Q: What does DD-PBE0 on HSE06 geometries give for interstitial B in monoclinic HfO2 (P21/c) (charge -2, spin 1/2, about C1 symmetry, nucleus: Hf with 7 O at 2.12 to 2.34 Å and 1 B at 2.26 Å, 2.26 Å from the atom with the most spin) (remark: hardly checked against measurements for such a metal; this charge is never the stable one; the orbital term is left out, and may be large; the isotropic part lacks core polarization)?
A: The ¹⁷⁷Hf Fermi contact hyperfine interaction is 11.6 MHz and the ¹⁷⁷Hf anisotropic hyperfine parameter b (A∥ = a + 2b) is 2.67 MHz.